- reaction H₂* + O* → OH* + H* on Ru(10-11): rev-vdW-DF2 (remark: not checked against measurements) surface reaction energy ΔE, each adsorbate in its own cell -0.22 eV